Within HSE06+D3(BJ), an O vacancy near the interface of amorphous Al2O3 on single-layer WSe2 (2.5 Å into the amorphous Al2O3 from interface 2, at a site bonded to 3 Al) (remark: one site in one model; one charge is only metastable; this method missed its lab check) is found to have a vertical +1→0 CTL above the VBM of 1L WSe2 of 1.33 eV, an E_rel (q: +1 → 0, after the vertical transition) of 1.40 eV and a ΔQ (+1/0) of 2.6 amu^½ Å.
Within HSE06+D3(BJ), an O vacancy near the interface of amorphous HfO2 on single-layer WSe2 (3.2 Å into the amorphous HfO2 from interface 1, at a site bonded to 3 Hf) (remark: one site in one model; the defect moves or rebonds away from this site; this method missed its lab check) is found to have a vertical 0→+1 CTL above the VBM of 1L WSe2 of 1.03 eV, an E_rel (q: 0 → +1, after the vertical transition) of 0.67 eV and a ΔQ (+1/0) of 6.5 amu^½ Å.